DFT results

Compound & System & Functional & Remark & Result \\
\hline
hydroxyl-covered (0001) face of alpha-Al2O3 bearing 15.3 bridged OH groups per square nanometre & F atom (bonded to Ge; accepting an H bond from O; one of 4 alike) of intact adsorbed GeF4, areal coverage of 0.73 per square nanometer & r²SCAN+rVV10 & - & r(F-Ge) 1.74 Å; H···acceptor distance of the hydrogen bond accepted from O 2.20 Å; height h above the top non-H atom of the adsorbate-free slab 2.6 Å \\
adsorbate-free Ge(100) with buckled Ge-Ge dimers in a p(2×2) arrangement & F atom (bonded to Ge of the surface; one of 2 alike) of reacted F2 (split into 2 × F (on Ge)), areal coverage of 0.78 per square nanometer & r²SCAN+rVV10 & other products may be lower & length of the F-Ge bond to the substrate 1.76 Å; height h above the top non-H atom of the adsorbate-free slab 1.2 Å \\